First-principles data

Calculations on tetragonal Ba3Hf2Se7 in #139 with r2SCAN+rVV10 yield a shear modulus of 29 GPa and a Young's modulus of 75 GPa. With DFT (r2SCAN), we obtain for the (212) surface of Fe3ZnSb8 in P2/m a surface energy of 0.60 J/m2. With HSEsol, we obtain for LaSc7In8Se16 in C2/m a volume of 25.4 Å³/atom. Calculations on hexagonal Cu9GdMg2 in #194 with DFT (r2SCAN) yield a density of 7.52 g/cm³, an energy above competing phases of -12 meV/atom, a cohesive energy of 3.70 eV/atom and a states at Fermi level of 0.40 per eV per atom. With DFT (r2SCAN), we obtain for the (101) facet of monoclinic B2Fe3Ni3 in #4 a work function of 4.56 eV. With an estimate of Ce³⁺'s light (r2SCAN+U ΔSCF and a learned potential's force constants), we obtain for trigonal Ba2Br2Te in #164 an estimated Stokes shift of Ce³⁺ of 0.06 eV and an estimated width of each of Ce³⁺'s two emission bands at 300 K of 93 meV. Calculations on rhombohedral O3Sn2 in #148 with hybrid DFT (HSE06) yield a computed band gap of 3.22 eV. Calculations on cubic Ca6O8Sn in #225 with DD-RSH-CAM with spin-orbit coupling yield a computed band gap of 6.53 eV. With DFT (r2SCAN), we obtain for interstitial C in ScZr3N4 in Pm-3m (remark: sensitive to the k-mesh) a binding energy of one added C atom of -4.13 eV. Calculations on Rb2AgVSe4 in Fddd with r2SCAN+rVV10 yield a density of 4.45 g/cm³, an energy above competing phases of -27 meV/atom and a cohesive energy of 3.58 eV/atom. Calculations on the (100) facet of cubic Mg3O4Ti in #221 with DFT (r2SCAN) yield a surface energy of 1.02 J/m2. With DFT (r2SCAN), we obtain for tetragonal Ba2O8Ti3Y in #123 a formation energy of -3.31 eV/atom. With r2SCAN0, we obtain for Sr23MgHf4O32 in Amm2 a computed band gap of 6.09 eV. Calculations on monoclinic AsGa7Se20 in #8 with rev-vdW-DF2 yield a density of 5.02 g/cm³ and an energy above competing phases of 41 meV/atom. With r2SCAN+rVV10, we obtain for tetragonal Ba7O24SrTi8 in #107 a formation energy of -3.49 eV/atom. Calculations on the (0001) facet of rhombohedral ordered Bi2Se0.5S2.5 in #166 with r2SCAN+rVV10 yield a surface energy of 0.14 J/m2. With RPBE, we obtain for the (131) facet of monoclinic N5Ti6 in #12 an adsorption energy of CO by RPBE of -2.00 eV. Calculations on a neutral Se vacancy in sphalerite-type CdSe (Se-rich) with r2SCAN+rVV10 yield a formation energy of 3.00 eV. With DFT (r2SCAN), we obtain for orthorhombic IrN16Nb15 in #42 a volume of 10.7 Å³/atom. Calculations on orthorhombic La2Ni2O9Sr2Tl in #42 with DFT (r2SCAN) yield a formation energy of -2.41 eV/atom. With DFT (r2SCAN), we obtain for cubic Co16CuSi15 in #225 a formation energy of -0.35 eV/atom. With DFT (r2SCAN), we obtain for monoclinic Ge4Ta3Y2 in #14 a magnetic moment of 0.00 μB/atom. Calculations on cubic SiZr in #225 with DFT (r2SCAN) yield a formation energy of -0.75 eV/atom. In experiments on SiZr (phase not stated), the formation enthalpy is -155 kJ/mol (298 K). Calculations on interstitial Mg in vysotskite (PdS) in P42/m with a hydrogen-like model (on r2SCAN's band mass) (remark: a hydrogen-like estimate) yield a defect's donor level, below the conduction-band bottom of 0.02 eV and a defect's deepest level, from the nearer band edge of 0.07 eV. With an optimally tuned hybrid (PBE-based, with a spin-orbit correction), we obtain for cubic Ba3In2O11Zn5 in #216 a computed excess of the least direct gap over the band gap, by the optimally tuned hybrid of 0.00 eV. With DFT-PBEsol, we obtain for ZrMoN in P4/nmm a shear modulus of 145 GPa and a Young's modulus of 368 GPa. With DFT (r2SCAN), we obtain for tetragonal CuNi3 in #139 a density of 9.29 g/cm³, an energy above competing phases of 41 meV/atom, a cohesive energy of 4.42 eV/atom and a states at Fermi level of 0.84 per eV per atom. With r2SCAN+rVV10, we obtain for perovskite CrInO3 a density of 6.86 g/cm³, an energy above competing phases of 31 meV/atom and a cohesive energy of 5.16 eV/atom. Calculations on the (0001) surface of Bi3Te4 in R-3m with r2SCAN+D4 yield a surface energy of 0.14 J/m2. Calculations on double perovskite Br6Cs2NaSc with r2SCAN+rVV10 yield a volume of 33.1 Å³/atom. Calculations on LaPr3Ga4O12 in Pm with hybrid DFT (HSE06) yield a density of 7.32 g/cm³ and an energy above competing phases of 18 meV/atom. Calculations on the (112) facet of monoclinic N2Ti5 in #15 with r2SCAN+rVV10 yield a surface energy of 2.51 J/m2.